compound	space group	case	functional	remark	result
indium(III) arsenide	-	point defect Hf(In), growth conditions chosen to minimise the dopant's formation energy, chemical potentials of -2.06 eV (Hf) and -0.44 eV (In) referenced to the elements	r2SCAN+rVV10 with HSE06 band edges	not checked against measurements	E_f(q = +1, E_F = E_VBM) 0.95 eV; formation energy (E_F = E_g/2) 1.16 eV
4H-silicon carbide	-	point defect Cr(i), best-case growth conditions for incorporation, μ_Cr = -0.01 eV with the elemental standard state as zero	r2SCAN with HSE06 band edges	a lower state may be missing; not checked against measurements	E_f(q = +2, E_F = E_VBM) 2.83 eV; E_f(q = +1, E_F = E_VBM) 4.04 eV; E_f(q = 0, E_F = E_VBM) 6.42 eV; E_f(q = -1, E_F = E_VBM) 9.70 eV; E_f(q = -2, E_F = E_VBM) 13.10 eV; formation energy (E_F = E_g/2) 5.61 eV
2H-molybdenum ditelluride	-	point defect Si(Te), Δμ_i = 0 for all elements, relative to the elemental phases	HSE06	a lower state may be missing; not checked against measurements	E_f(q = -1, E_F = E_VBM) 2.56 eV
bixbyite indium(III) oxide	-	point defect Al(In), site 8a, first shell 6 × O at 2.18 Å on average, in the dopant's best-case growth limit, with Al at -3.66 eV and In at -0.02 eV versus their elemental reference phases	r2SCAN with HSE06 band edges + a polaron self-interaction correction	not checked against measurements	E_f(q = +1, E_F = E_VBM) 0.27 eV
cubic scandia	-	point defect Mg(Sc), 24d Wyckoff site, 6 O neighbors at an average of 2.12 Å, most favourable growth conditions, Δμ_Mg = -4.85 eV and Δμ_Sc = -8.01 eV relative to the elemental phases	r2SCAN with HSE06 band edges + a polaron self-interaction correction	not checked against measurements	E_f(q = 0, E_F = E_VBM) 1.84 eV
zircon-type hafnium orthosilicate	-	point defect P(i), best-case growth conditions for incorporation, μ_P = 0 eV with the elemental standard state as zero	r2SCAN with HSE06 band edges	a lower state may be missing; not checked against measurements	E_f(q = +2, E_F = E_VBM) -0.22 eV; E_f(q = +1, E_F = E_VBM) 3.22 eV; E_f(q = 0, E_F = E_VBM) 7.67 eV; E_f(q = -1, E_F = E_VBM) 11.74 eV; E_f(q = -2, E_F = E_VBM) 17.36 eV; E_f(q = -3, E_F = E_VBM) 22.09 eV
indium(III) nitride	-	point defect Ti(In), for atomic reservoirs at Δμ(Ti) = -3.77 eV and Δμ(In) = 0 eV, zero being the pure element	r2SCAN with HSE06 band edges	an unsure finite-size correction; not checked against measurements	E_f(q = +1, E_F = E_VBM) -1.17 eV; formation energy (E_F = E_g/2) -0.83 eV
beta-molybdenum disilicide	P6_222, No. 180	point defect Cl(Si), growth conditions chosen to minimise the dopant's formation energy, chemical potentials of -1.68 eV (Cl) and -0.49 eV (Si) referenced to the elements	r2SCAN with HSE06 band edges	an unsure finite-size correction; not checked against measurements	E_f(q = -1, E_F = E_VBM) 5.82 eV; E_f(q = -3, E_F = E_VBM) 6.57 eV; formation energy (E_F = E_g/2) 5.55 eV
monoclinic zirconium dioxide	-	point defect Ba(Zr), growth conditions chosen to minimise the dopant's formation energy, chemical potentials of -5.63 eV (Ba) and -9.04 eV (Zr) referenced to the elements	r2SCAN with HSE06 band edges	not converged with the cell's size; not checked against measurements	E_f(q = +2, E_F = E_VBM) 4.54 eV; E_f(q = +1, E_F = E_VBM) 4.70 eV; E_f(q = 0, E_F = E_VBM) 5.79 eV; E_f(q = -2, E_F = E_VBM) 8.42 eV; formation energy (E_F = E_g/2) 3.21 eV
tetragonal perovskite BTO	-	point defect Mo(Ba), growth conditions chosen to minimise the dopant's formation energy, chemical potentials of 0 eV (Mo) and -3.59 eV (Ba) referenced to the elements	r2SCAN with HSE06 band edges	the perfect host is probably unstable at 0 K; not checked against measurements	E_f(q = +4, E_F = E_VBM) -7.02 eV; E_f(q = +3, E_F = E_VBM) -5.12 eV; E_f(q = +2, E_F = E_VBM) -3.12 eV; formation energy (E_F = E_g/2) -0.41 eV
cubic dysprosia	Ia-3, No. 206	point defect Ga(Dy), site 8a, first shell 6 × O at 2.28 Å on average, in the dopant's best-case growth limit, with Ga at -3.89 eV and Dy at -7.83 eV versus their elemental reference phases	r2SCAN with HSE06 band edges + a polaron self-interaction correction	the guest's 4f shell is frozen; not checked against measurements	E_f(q = +1, E_F = E_VBM) 0.48 eV
2H-MoS2	P63/mmc	Ag on Mo's site, in the growth that favours it most, with chemical potentials relative to the elements of -0.12 eV for Ag and -2.82 eV for Mo	r2SCAN+rVV10 with HSE06 band edges	not checked against measurements	E_f(q = +1, E_F = E_VBM) 4.19 eV; E_f(q = 0, E_F = E_VBM) 4.23 eV; E_f(q = -1, E_F = E_VBM) 4.86 eV; E_f(q = -2, E_F = E_VBM) 5.99 eV; E_f(q = -3, E_F = E_VBM) 7.65 eV; formation energy (E_F = E_g/2) 4.12 eV
cubic SrTiO3	Pm-3m	interstitial Co, with the pure elements as reservoirs	HSE06	a lower state may be missing; an unsure finite-size correction; a hybrid suits this metal reservoir poorly; not checked against measurements	E_f(q = +5, E_F = E_VBM) -5.01 eV
zincblende aluminium phosphide	-	point defect N(P), growth conditions chosen to minimise the dopant's formation energy, chemical potentials of -1.76 eV (N) and 0 eV (P) referenced to the elements	r2SCAN with HSE06 band edges	not checked against measurements	E_f(q = 0, E_F = E_VBM) 1.79 eV; E_f(q = -1, E_F = E_VBM) 4.54 eV; formation energy (E_F = E_g/2) 1.79 eV
triclinic HZO	P-1, No. 2	point defect Br(O), ordered alloy, Wyckoff 2i, site environment 1 Hf + 2 Zr + 1 O, d_avg = 2.20 Å, optimal growth for incorporation on this site, Δμ(Br) = -1.94 eV and Δμ(O) = -5.3 eV vs. the pure elements	r2SCAN with HSE06 band edges	not converged with the cell's size; not checked against measurements	E_f(q = +1, E_F = E_VBM) -0.50 eV; E_f(q = -1, E_F = E_VBM) 9.71 eV; formation energy (E_F = E_g/2) 2.19 eV
orthorhombic silicon carbodiimide nitride	Aea2, No. 41	point defect Ga(Si), for atomic reservoirs at Δμ(Ga) = -1.3 eV and Δμ(Si) = -2.98 eV, zero being the pure element	r2SCAN with HSE06 band edges	the host itself is unstable; the chemical potentials are unsure; not checked against measurements	E_f(q = -1, E_F = E_VBM) 3.19 eV; formation energy (E_F = E_g/2) 0.30 eV
wurtzite BeO	P63mc	Sb on Be's site, in the growth that favours it most, with chemical potentials relative to the elements of 0 eV for Sb and -3.61 eV for Be	r2SCAN with HSE06 band edges	not converged with the cell's size; not checked against measurements	E_f(q = +1, E_F = E_VBM) 2.80 eV; E_f(q = 0, E_F = E_VBM) 8.88 eV; E_f(q = -1, E_F = E_VBM) 15.60 eV; E_f(q = -2, E_F = E_VBM) 23.22 eV; formation energy (E_F = E_g/2) 7.58 eV
cassiterite (stannic oxide)	-	point defect Ir(Sn), growth conditions chosen to minimise the dopant's formation energy, chemical potentials of -0.66 eV (Ir) and -3.41 eV (Sn) referenced to the elements	r2SCAN with HSE06 band edges	not checked against measurements	E_f(q = +3, E_F = E_VBM) -2.18 eV; E_f(q = +2, E_F = E_VBM) -2.10 eV; E_f(q = +1, E_F = E_VBM) -1.43 eV; E_f(q = 0, E_F = E_VBM) 0.56 eV; E_f(q = -1, E_F = E_VBM) 3.80 eV; formation energy (E_F = E_g/2) 0.00 eV
aluminum arsenide	-	point defect Zr(Al), growth conditions chosen to minimise the dopant's formation energy, chemical potentials of -2.46 eV (Zr) and -1.04 eV (Al) referenced to the elements	r2SCAN with HSE06 band edges	not checked against measurements	E_f(q = +1, E_F = E_VBM) 1.02 eV; E_f(q = -1, E_F = E_VBM) 4.91 eV; formation energy (E_F = E_g/2) 2.07 eV
B-tantala	-	point defect Rh(Ta), growth conditions chosen to minimise the dopant's formation energy, chemical potentials of -0.72 eV (Rh) and -8.07 eV (Ta) referenced to the elements	r2SCAN with HSE06 band edges	the defect may not keep this charge in a larger cell; not checked against measurements	E_f(q = -4, E_F = E_VBM) 15.79 eV
alpha-germanium monoselenide	Pnma, No. 62	point defect Ru(Ge), growth conditions chosen to minimise the dopant's formation energy, chemical potentials of -0.87 eV (Ru) and 0 eV (Ge) referenced to the elements	r2SCAN+rVV10 with HSE06 band edges	not checked against measurements	E_f(q = 0, E_F = E_VBM) 1.88 eV; E_f(q = -1, E_F = E_VBM) 2.77 eV; E_f(q = -2, E_F = E_VBM) 3.78 eV; formation energy (E_F = E_g/2) 1.88 eV
tetragonal PTO	-	point defect Cr(i), best-case growth conditions for incorporation, μ_Cr = -2.1 eV with the elemental standard state as zero	r2SCAN with HSE06 band edges	a lower state may be missing; an unsure finite-size correction; not checked against measurements	E_f(q = +5, E_F = E_VBM) -2.46 eV; E_f(q = +4, E_F = E_VBM) -2.33 eV
magnesia	-	point defect As(O), growth conditions chosen to minimise the dopant's formation energy, chemical potentials of -0.06 eV (As) and -4.67 eV (O) referenced to the elements	r2SCAN with HSE06 band edges	an unsure finite-size correction; not checked against measurements	E_f(q = +5, E_F = E_VBM) -0.92 eV; E_f(q = +4, E_F = E_VBM) -0.17 eV; E_f(q = +3, E_F = E_VBM) 0.86 eV
h-boron nitride	P6_3/mmc, No. 194	point defect Si(i), Δμ_i = 0 for all elements, relative to the elemental phases	HSE06	a lower state may be missing; not checked against measurements	E_f(q = -2, E_F = E_VBM) 15.55 eV; E_f(q = -3, E_F = E_VBM) 21.00 eV